Computed values

Within r²SCAN+rVV10, MgRhF<sub>6</sub> (space group C2/m) is found to have a magnetization of 0.12 T. Within r²SCAN with HSE06 band edges, F at the O position in ordered Sn<sub>0.5</sub>Ge<sub>0.5</sub>O<sub>2</sub> (space group Cmmm) (site 4i at 0 0.32 0) is found to have an ε(+/0) − E<sub>v</sub> of 2.95 eV and an E<sub>c</sub> − ε(+/0) of 0.02 eV. Within HSE, low-temperature monoclinic barium bismuth oxide (0 0 1) (space group P2<sub>1</sub>/c) (terminated by 2 O over 2 Bi, from the bulk band edges) is found to have an E<sub>vac</sub> − E<sub>CBM</sub> of 3.99 eV. The (010) surface of C12H8N2O6U (space group Cc) (ending in half a plane of O over H (out of C2OH), half a plane of C, H, C2O (out of C2OH), half a plane of O and C, from the bulk band edges) was studied in r²SCAN+rVV10, where its E<sub>vac</sub> − E<sub>CBM</sub> equals 4.93 eV.